Simulation summary

ScTi3Bi2P2 (P-6m2), P3m1 order with 28% unlike pairs
functional: r2SCAN+SOC
remark: doubtful: a label or description may not fit the structure that was computed
near-Fermi-level density of states (DOS, window half-width ≈ 0.4 eV): 0.637 states/eV per atom
total energy with respect to the P3m1 configuration with 24% unlike-atom pairs: 0.083 meV per atom

orthorhombic Hf2Zr2CrN5 (hafnium zirconium chromium nitride) (Immm), FM state
functional: HSE06 hybrid DFT
near-Fermi-level density of states (DOS, window half-width ≈ 0.4 eV): 0.224 states/eV per atom
spin polarization near the Fermi level: -4.54 %
largest on-site spin moment: 2.926 μB

Ti5Au7 (C2/m)
functional: GGA-PBEsol
near-Fermi-level density of states (DOS, window half-width ≈ 0.4 eV): 0.939 states/eV per atom
spin polarization near the Fermi level: 0.33 %
largest on-site spin moment: 0.393 μB

orthorhombic Ti3MoAl2 intermetallic (Cmmm), -1.5% (100) biaxial strain
functional: r2SCAN meta-GGA
near-Fermi-level density of states (DOS, window half-width ≈ 0.4 eV): 0.570 states/eV per atom
elastic strain energy: 7.571 meV per atom
average in-plane stress (tensile positive): -4.746 GPa

triclinic Ti8FeCo3In4 intermetallic (P1)
functional: optB88-vdW
near-Fermi-level density of states (DOS, window half-width ≈ 0.4 eV): 0.907 states/eV per atom

Sc4TaTiCo6 (I4/mmm)
functional: r2SCAN meta-GGA
remark: doubtful
near-Fermi-level density of states (DOS, window half-width ≈ 0.4 eV): 0.383 states/eV per atom
spin polarization near the Fermi level: 53.58 %
Voigt–Reuss–Hill shear modulus: 76.56 GPa
VRH-averaged elastic modulus E: 191.3 GPa
stiffness matrix element C11: 232.7 GPa
stiffness matrix element C12: 82.76 GPa

tetragonal W5Ge3 (tungsten germanide) (I4/mcm), sheared by +4.5% between the [100] and [001] axes
functional: GGA-PBEsol
near-Fermi-level density of states (DOS, window half-width ≈ 0.4 eV): 0.610 states/eV per atom
elastic strain energy: 7.499 meV per atom
shear stress component: 3.546 GPa

MgY2Ag (P4mm)
functional: r2SCAN-L
near-Fermi-level density of states (DOS, window half-width ≈ 0.4 eV): 1.040 states/eV per atom

orthorhombic Mn6B2Si (Immm), -2.4% (100) biaxial strain
functional: LAK
near-Fermi-level density of states (DOS, window half-width ≈ 0.4 eV): 0.946 states/eV per atom

E-phase TiNiSi
functional: TASK
near-Fermi-level density of states (DOS, window half-width ≈ 0.4 eV): 0.427 states/eV per atom

Au4Ag3CdIn (P-1), P-1 order with 100% unlike pairs
functional: r2SCAN meta-GGA
near-Fermi-level density of states (DOS, window half-width ≈ 0.4 eV): 0.272 states/eV per atom
total-energy difference E − E(ordered Cm): -1.351 meV per atom

Cu3ZnAl2 (Imma)
functional: AM05
near-Fermi-level density of states (DOS, window half-width ≈ 0.4 eV): 0.189 states/eV per atom